compound & space group & system & functional & remark & result \\
\hline
trigonal Cr1 Fe1 Te2 (10$\bar{1}$0) & P$\bar{3}$m1, trigonal & 13.9 Å film & PBE & doubtful: it includes the strain energy of another functional's geometry & γ$_{surf}$ 0.62 J m-2 \\
orthorhombic ordered NiGe$_{0.5}$Si$_{0.5}$ & Pmn2$_1$, orthorhombic & - & PBE & - & a 3.395 Å; lattice constant b 5.336 Å; c lattice constant 5.724 Å; volumetric mass density 6.984 g cm⁻³; average nearest-neighbor distance ⟨d$_{NN}$⟩ 2.322 Å; separation of the closest pair of atoms 2.278 Å \\